DFT results

Within HISS, V_O with added N near the a-Al2O3/a-InGa3Zn2O8 interface (1.1 Å into the amorphous InGa3Zn2O8 from interface 1) (remark: one site in one model; a metastable level in HSE06; includes a wider rearrangement of the stack; an unsure charge correction; its depth differs with its charge; the same calculation in HSE06 missed its lab check) is found to have a thermodynamic transition level ε(+4/+3) relative to the valence band maximum of amorphous InGa3Zn2O8 of 2.23 eV.